Al(111)/w-Al0.67Sc0.33N(0001)/Al(111) capacitor in short circuit, 8 cation planes thick, ordered alloy with zigzag chains of the rarer cation, fcc Al strained to fit the film, abrupt single-domain model, with 1/3 N added for each outermost cation at its top interface, polarized toward the top interface by r2SCAN+rVV10 (remark: not checked against measurements; an electrode reconstructed; an electrode reconstructed in the reference capacitor) -> top-contact Schottky barrier for electrons minus that of the stoichiometric contact -0.28 eV
gaseous Mo(O)Et, name: ethyloxomolybdenum by binary-encounter-Bethe (BEB) theory on Hartree-Fock orbitals with an ωB97M-V threshold (remark: not checked against measurements; Hartree-Fock's electronic state may differ from DFT's) -> electron-impact total ionization cross section (TICS) at 50 eV 10.8 Å², electron-impact total ionization cross section (TICS) at 70 eV 11.5 Å², electron-impact total ionization cross section (TICS) at 100 eV 11.3 Å², electron-impact total ionization cross section (TICS) at 200 eV 9.18 Å², electron-impact total ionization cross section (TICS) at 500 eV 5.49 Å², electron-impact total ionization cross section (TICS) at 1000 eV 3.35 Å²
β-Si3N4, complex of magnesium at the silicon position and oxygen at the nitrogen position (Mg_Si–O_N), charge 0, spin 1/2, on the N site with 3 Si at a mean 1.74 Å, about C1 symmetry, nucleus: Si with 4 N at 1.73 to 1.74 Å, 3.34 Å from the atom with the most spin by DD-PBE0 on HSE06 geometries -> spin density integrated over the atom's Voronoi cell 0.000 electrons
α-cristobalite SiO2(101) surface with 2.4 trimethylsiloxy groups/nm² and 2.4 OH/nm², etch step (*O)Si(CH3)3 + HBr(g) → (*O)SiBr(CH3)2 + CH4(g) (HBr replacing CH3), 1.63 nm^2 surface supercell by transition-state theory on r2SCAN+rVV10 (remark: this method missed its lab check on barriers) -> base-10 logarithm of the forward rate per unoccupied site in s⁻¹, from the gas at 1 Torr, 25 °C -16.0, base-10 logarithm of the forward rate per unoccupied site in s⁻¹, from the gas at 1 Torr, 250 °C -8.1, base-10 logarithm of the forward rate per unoccupied site in s⁻¹, from the gas at 1 Torr, 600 °C -3.8, log10 of the first-order rate constant in s⁻¹ for reaction of the adsorbed reactant at 25 °C -11.0, log10 of the first-order rate constant in s⁻¹ for reaction of the adsorbed reactant at 250 °C -0.9, log10 of the first-order rate constant in s⁻¹ for reaction of the adsorbed reactant at 600 °C 4.4
the reaction cyclo[CH(SiI2)CHCHCHCH]* → cyclo[CH(SiI)CHCHCHCH]* + I* on Si-terminated hexagonal MoSi2(10-11) by harmonic transition-state theory on optB88-vdW//rev-vdW-DF2 (remark: the same calculation in rev-vdW-DF2 missed its lab check on barriers; the surface itself rearranges; no saddle, as the path falls straight to the products) -> log10(kf/s⁻¹) at 200 °C 6.7, log10(kf/s⁻¹) at 300 °C 7.6, log10(kf/s⁻¹) at 400 °C 8.1, log10(k_rev/s⁻¹) at 300 °C, per site at unit coverages -1.4
Ru(acac)(CO)* → Ru(CO)* + acac* on Ru(10-11), acac: acetylacetonate by rev-vdW-DF2 (remark: this method missed its lab check; the barrier may be too low, as DFT didn't follow the whole path) -> activation energy from the adsorbed reactant 0.87 eV
gaseous GeCl4⁻, doublet, anion of: germanium tetrachloride by ωB97X-D3(BJ) -> shortest centre–ligand Ge–Cl bond distance 2.212 angstrom, maximum centre-to-ligand Ge–Cl distance 2.353 angstrom, Cl-Ge-Cl bond angle (min.) 100 degrees, ∠(Cl–Ge–Cl)_max 148 degrees
interstitial H near the interface of SiO2 on Si(001) (model 3), 8.3 Å into the Si from interface 1, bonded to 2 Si at charge +1, bonded to 1 Si at charge -1 by TASK (remark: one site in one model; shallow levels aren't counted) -> most stable defect charge state with the Fermi energy at the top of the silicon valence band 1 e, defect charge state with the Fermi level at the Si conduction band edge -1 e
amorphous In-Ga-Zn oxide (In:Ga:Zn = 1:3:2), O atom (bonded to 1 Ga and 2 Zn; 2.59 Å from the defect) at interstitial H (charge -1; as a hydroxyl; nearest metals Ga at 2.3 Å, Zn at 2.6 Å, Ga at 2.7 Å, Zn at 2.9 Å and Zn at 3.3 Å) by LAK on r2SCAN geometries (remark: such values missed their lab check; a learned potential made the glass; metals trap two of the electrons, and in HSE06 such forms are almost never as stable as charge +1) -> ¹⁷O NMR quadrupolar coupling parameter C_Q 4.70 MHz
an isolated pair of neutral Ti and Br atoms, lowest electronic state found, relative to the separate atoms by scalar-relativistic Hartree-Fock (remark: not checked against measurements) -> two-body interaction energy at 0.25 Å separation 8281.0 eV, two-body interaction energy at 0.3 Å separation 5409.1 eV, two-body interaction energy at 0.35 Å separation 3749.9 eV, two-body interaction energy at 0.4 Å separation 2621.0 eV, two-body interaction energy at 0.45 Å separation 1833.1 eV, two-body interaction energy at 0.5 Å separation 1321.6 eV
the reaction SiHI* → SiH* + I* on Ru/Si-terminated CsCl-type RuSi(110) by RPBE//rev-vdW-DF2 (remark: the saddle is mainly another motion than the bond's breaking) -> activation energy from the adsorbed reactant 0.12 eV
gaseous SiMe(SiH3), name: methyl(silyl)silicon by binary-encounter-Bethe (BEB) theory on Hartree-Fock orbitals with an ωB97M-V threshold (remark: not checked against measurements) -> ionization rate constant Kiz for Maxwellian electrons at Te = 2 eV 7.4e-16 m³/s, ionization rate constant Kiz for Maxwellian electrons at Te = 3 eV 4.4e-15 m³/s, ionization rate constant Kiz for Maxwellian electrons at Te = 5 eV 2.3e-14 m³/s, ionization rate constant Kiz for Maxwellian electrons at Te = 10 eV 9.8e-14 m³/s
fluorine-on-oxygen substitutional defect in InGaZnO4 (amorphous), O site, original bond lengths 1.96 Å (Zn), 2.03 Å (In), 2.08 Å (In) by DD-PBE0 (remark: a learned potential made the glass; not checked against measurements; one site in one model; the ion has left its site, so it's more like an interstitial near a neutral vacancy; includes a lasting rearrangement of the glass) -> transition level ε(−1/+1) measured down from the CBM 0.38 eV
tetragonal (P42/nmc) ZrO2 doped with 6.25 at.% Si (cation basis), coherent with the (001) plane of the polar phase at +2% biaxial strain, in its own most stable orientation, one SQS supercell (Zr30Si2O64) by DFT-r2SCAN (remark: not checked against measurements; the tetragonal cell is distorted, and is tetragonal only on average) -> minimum pseudocubic lattice parameter 5.038 angstrom, intermediate pseudocubic lattice parameter 5.161 angstrom, longest pseudocubic lattice parameter 5.435 angstrom
SiBrI2* → SiBrI* + I* on the Si-terminated Mo3Si(110) surface by rev-vdW-DF2 -> Si-I bond length in the transition state (breaking bond) 3.35 angstrom, abs(ν_imag) at the TS, rigid slab 64 1/cm, Q_ads^TS (Bader, net) -0.45 e, ΔE_ZPE‡ for the forward reaction -0.01 eV
c(4×4)β reconstruction of clean GaAs(001), reaction InCH3(g) → InCH3* (adsorption of a growth species), periodic surface cell, 1.28 nm² by HSE06-D3(BJ)//r2SCAN+rVV10 (remark: not checked against measurements; a bond of the slab itself opens) -> adsorption energy Ead (more negative means stronger binding) -2.07 eV